Calculated properties

r²SCAN+rVV10//rev-vdW-DF2 run on surface reaction CH3N(CH2)CH3_ads → CH3N(CH2)CH2_ads + H_ads on Al3Sc(111), Al/Sc termination (remark: the same calculation in rev-vdW-DF2 missed its lab check) finished: forward activation barrier from the adsorbed reactant = 1.36 eV
r²SCAN run on a-InGaZnO4, 96 O atoms, quenched structure 1, no defects (remark: not checked against measurements; a learned potential made the glass) finished: average initial-state chemical shift in O 1s binding energy for the 8 atoms coordinated to 2 Ga and 1 Zn, with respect to the mean over all oxygen atoms = 0.06 eV, average initial-state chemical shift in O 1s binding energy for the 4 atoms coordinated to 1 Ga and 2 Zn, with respect to the mean over all oxygen atoms = -0.31 eV, average initial-state chemical shift in O 1s binding energy for the 9 atoms coordinated to 2 In and 1 Ga, with respect to the mean over all oxygen atoms = -0.07 eV, mean O 1s core-level binding-energy shift for the 14 sites with 2 In, 1 Ga and 1 Zn nearest neighbors (initial state, relative to the mean of all O sites) = 0.20 eV, average initial-state chemical shift in O 1s binding energy for the 5 atoms coordinated to 2 In and 1 Zn, with respect to the mean over all oxygen atoms = -0.51 eV, average initial-state chemical shift in O 1s binding energy for the 4 atoms coordinated to 2 In and 2 Zn, with respect to the mean over all oxygen atoms = -0.17 eV
r²SCAN run on cubic Al1 Ni1 [No. 221], Al-site Ti finished: net Bader charge of titanium = 1.41 e, μ(Ti) = 0.0 Bohr magnetons, relaxation volume = 3.5 Å³, d_min(Ti-Ni) = 2.48 angstrom, d_min(Ti-Al) = 2.88 angstrom
PBEsol on r²SCAN+rVV10 geometries run on unsupported 8-cation-layer ZrO2 (100) slab cleaved from the tetragonal P42/nmc phase, Miller indices referred to a 3.6 × 3.6 × 5.2 Å cell, 3 NH3 adsorbed per 37 Å² surface cell on each side (remark: not checked against measurements) finished: γ_surf (mean of both faces, relative to the crystal and free NH3 at 0 K) = 0.26 J/m^2, excess energy over the bulk monoclinic (P21/c) polymorph and free NH3 molecules at 0 K = 153.6 meV per cation, bulk energy difference ΔE, parent phase minus monoclinic (P21/c) phase = 78.7 meV per cation